{"formula": "Ge3N4", "sg": "P31c, trigonal", "xc": "AM05", "theoretical E_g [eV]": 2.32}
{"formula": "WNbO5", "sg": "I4mm, tetragonal", "case": "at 6 gigapascals", "xc": "DFT-PBEsol", "density of states within about 0.2 eV of the Fermi energy [states/eV per atom]": 0.258}
{"formula": "HgPb", "sg": "P-6m2", "xc": "DFT-PBEsol", "mean atomic volume [Å^3/atom]": 26.7}
{"formula": "Mo4SSe4Te3", "sg": "P3m1, trigonal", "case": "(0001) in-plane biaxial strain of +2%", "xc": "vdW-DF-cx", "theoretical E_g [eV]": 0.00}
{"formula": "K2TaNbO6", "sg": "Pm", "case": "-2.25% biaxial strain in the (001) plane", "xc": "DFT-PBEsol", "mean atomic volume [Å^3/atom]": 12.5}
{"formula": "CrAuO2", "sg": "C2/m, monoclinic", "xc": "DFT (LDA)", "Hill-averaged shear modulus G_H [GPa]": 57.64, "Young's modulus E in the Hill approximation [GPa]": 157.5, "largest local magnetic moment (spin contribution) [μ_B]": 2.136, "Poisson's ratio (Hill)": 0.366, "aggregate compressional wave velocity V_P [km/s]": 5.107, "transverse wave speed c_T in a polycrystalline solid [km/s]": 2.345}
{"formula": "NiCoB", "sg": "Ima2, orthorhombic", "xc": "BLYP", "density of states within about 0.2 eV of the Fermi energy [states/eV per atom]": 1.158, "spin polarization P close to the Fermi level [%]": -47.31, "largest local magnetic moment (spin contribution) [μ_B]": 0.615}
{"formula": "ScAl3C3", "sg": "P63/mmc", "case": "+1% uniaxial strain along [0001]", "xc": "DFT-PBEsol", "energy relative to the unstrained structure [meV per atom]": 0.971, "uniaxial stress σ (positive in tension) [GPa]": 2.813}